Task: estimate the DFT (r2SCAN) result for Co on Sc's site in cubic Sc2O3 (Ia-3) (on the 8a site with 6 O neighbours at a mean 2.12 Å) (remark: this charge state isn't settled).
Answer: Bader charge of the Co atom (defect charge 0) 1.50 e

Q: What does r²SCAN+rVV10 give for the added Co atom (originally bonded to 4 Cl) carrying 2 acac (the surface has 2 Cl fewer) on CoCl2(10-14) with one added CoCl2 unit (1.49 nm² cell)?
A: The Bader charge of the Co atom is 1.37 e, the total Bader charge of the ligands is -1.31 e, the outward displacement of the Co atom is 0.62 Å, the length of the Co atom's shortest bond to the surface is 2.33 Å and the number of the Co atom's remaining bonds to the surface is 1.

Task: estimate the DFT (r2SCAN) result for a cobalt-on-aluminum substitution (CoAl) in tetragonal InAlP2 (P-4m2, tetragonal) (remark: this charge state isn't settled).
Answer: Bader charge of the Co atom (defect charge 0) 0.58 e